DFT results

* BaZn2 (C2/c): DFT (r2SCAN) plasma energy 3.5 eV, root mean square Fermi speed 0.50 ×10⁶ m/s, states of both spins at Fermi level 0.50 per eV per atom, electron phonon coupling lambda 0.74, transport electron phonon coupling 0.80, phonon energy below which half of the transport coupling lies 6.3 meV